Simulation summary

Within r²SCAN, CrRh₉Ir₂ (space group P4/mmm) is found to have a magnetic moment of 0.1 μB/atom. C₆H₁₁NO (space group C2/c) was studied in r²SCAN+rVV10, where its average QTAIM charge of C equals 0.32 e, its average QTAIM charge of H equals 0.06 e, its average QTAIM charge of O equals -1.27 e and its average QTAIM charge of N equals -1.34 e. MgMnHfS₄ (space group Imma) was studied in r²SCAN, where its abs(m_spin) on Mn (SOC) equals 4.33 μ_B. MnPt6Cu (space group P4/mmm) was studied in r²SCAN, where its average QTAIM charge of Mn equals 1.14 e, its average QTAIM charge of Pt equals -0.27 e and its average QTAIM charge of Cu equals 0.49 e. ScMnCoC₂ (space group I4̄m2) was studied in r²SCAN, where its optical reflectivity R at 450 nm equals 37 %, its optical reflectivity R at 550 nm equals 52 %, its optical reflectivity R at 633 nm equals 51 % and its optical reflectivity R at 650 nm equals 51 %. Within r²SCAN, Sc₃Au₂Ga₄ (space group C2/m) is found to have a bulk modulus B of 101 GPa. Ca₂LaAg₂ (space group P4/mbm) was studied in r²SCAN, where its La 5d PDOS per atom integrated over occupied states equals 2.7, its centre of gravity of the occupied La 5d states with respect to the Fermi energy equals -1.11 eV, its La 4f PDOS per atom integrated over occupied states equals 0.1, its centre of gravity of the occupied La 4f states with respect to the Fermi energy equals -1.64 eV, its Ag 4d PDOS per atom integrated over occupied states equals 9.8 and its centre of gravity of the occupied Ag 4d states with respect to the Fermi energy equals -5.05 eV. Within r²SCAN, YAu2Zn5 (space group Immm) is found to have a shortest Au–Zn bond length of 2.57 Å and a shortest Y–Au bond length of 3.06 Å. double perovskite Gd₂MgTiO₆ was studied in r²SCAN, where its electron effective mass m* equals 4.80 m_0. Within r²SCAN+rVV10, HfTi2Te4 (space group C2/m) is found to have a ΔEf of -0.9 eV per atom. ordered IrGa₀.₂₅Al₀.₇₅ (space group P4/mmm) was studied in r²SCAN, where its bulk resistivity times mean free path along the axis where the product is largest equals 24.3 ×10⁻¹⁶ Ω m². NaSr2AcO4 (space group P2/m) was studied in r²SCAN, where its effective mass of holes in the [101̄] direction equals 0.40 m_0, its hole effective mass mh* at 2° to the [101] axis equals 13 m_0 and its hole effective mass along [010] equals 24 m_0.